## monoclinic S4SeSr5 [C2/m]
DFT (PBEsol) results
heat of formation: -2.18 eV atom⁻¹

## tetragonal Ir2Mo5Nb [P-4m2], V(Nb) (q = 0), 32-atom simulation cell
r2SCAN+SOC results
mean density of states in a window of roughly ±0.4 eV centred on EF: 0.944 states/eV per atom

## rhombohedral Re3S4SnTe4 [R3m], V(S) (q = 0) (next to 2 Re), 24-atom simulation cell
HSE12s results
mean density of states in a window of roughly ±0.4 eV centred on EF: 0.322 states/eV per atom

## hexagonal As2AuBa2Cu [P-6m2]
r2SCAN meta-GGA results
mean density of states in a window of roughly ±0.2 eV centred on EF: 0.080 states/eV per atom

## TiNbRu3Al [Amm2], (010) surface, 6.4 Å film
PET-MAD-S 1.6 (machine-learned potential) results
E_surf: 2.69 J m-2

## trigonal AgF6KRu [P312], He(i) (q = 0), 27-atom simulation cell
r2SCANh results
remark: doubtful: the cells may differ in a second way, such as a distortion that only some of them made, so their differences needn't come from the stated change
calculated widest DOS gap near the Fermi level EF: 1.735 eV
calculated HOMO-LUMO energy gap ΔEHL: 1.735 eV
maximum atom-resolved spin moment: 1.646 μB

## LiAgHgSnS3Te [P1]
HSE06 hybrid DFT results
electron effective mass m*: 0.18 m_e

## Fe7Co2 [P-3m1]
r2SCAN meta-GGA results
calculated energy band gap: 0.00 eV

## rhombohedral BaLa2Pt [R-3m]
HISS results
mean density of states in a window of roughly ±0.2 eV centred on EF: 1.195 states/eV per atom
average Fermi velocity: 2.041 10⁵ m/s

## tetragonal Ag2Ba2O2Se2Zn [I4/mmm]
DFT (PBEsol) results
calculated energy band gap: 0.36 eV

## rhombohedral MgS4TeZn4(11-20) surface [R3m], 7.9 Å slab
PBEsol+D3(BJ) results
E_vac − E_VBM: 5.46 eV

## Sr8Sb5S [I-4], neutral Sb vacancy (site 1 of 2), 28-atom cell
BLYP results
remark: doubtful: the average over energy may be far from the value at the Fermi level itself, and can even change the other way
mean density of states in a window of roughly ±0.4 eV centred on EF: 0.113 states/eV per atom